Ge2LaNi (Pnma, No. 62) by r2SCAN+rVV10 → formation energy -0.79 eV/atom